Computed values

formula, symmetry, system, functional, remark, result
ZrTi3S8, -, free-standing 2D crystal, GGA-PBE, -, average nearest-neighbour interatomic distance 2.440 angstrom; out-of-plane distance between the outermost atoms 2.917 angstrom; unit-cell parameter a 3.494 angstrom; cell parameter along the b axis 12.06 angstrom; avg. NN distance at the Ti site (6 neighbors) 2.442 angstrom
Au4PO4I, C2/m, -, GGA-PBEsol, doubtful, average nearest-neighbour interatomic distance 2.184 angstrom; cell parameter along the b axis 3.571 angstrom
IrPdNi2Si4, Pm, "under biaxial strain of +2% in the (010) plane, other dimensions fixed", GGA-PBEsol, -, average nearest-neighbour interatomic distance 2.357 angstrom; minimum first-shell coordination distance d_min of Ni 2.296 angstrom; maximum distance from Ni to its first-shell neighbors 2.885 angstrom
TiSnSe3Te, P3m1, same cell size and shape as HfSnSe3Te, PBE+D3(BJ), -, average nearest-neighbour interatomic distance 2.692 angstrom; avg. NN distance at the Ti site (6 neighbors) 2.700 angstrom